Calculated properties

Ag2MgSiS4 (Pc) / r2SCAN+rVV10 / bulk modulus K: 64 GPa
SrCd3O4 (Cmmm) / DFT-r2SCAN / bulk modulus K: 130 GPa
pyrite-type CdS2 / DFT-r2SCAN / bulk modulus K: 67 GPa
Y6CN2 (C2/m) / DFT-r2SCAN / bulk modulus K: 79 GPa
Hg5TeSe4 (I-4) / r2SCAN+rVV10 / bulk modulus K: 50 GPa
TiNbB4 (Immm) / DFT-r2SCAN / bulk modulus K: 280 GPa
Sc2CoCuSn2 (Pmc21) / r2SCAN+rVV10 / bulk modulus K: 93 GPa
PbHf(BO3)2 (R-3) / DFT-r2SCAN / bulk modulus K: 116 GPa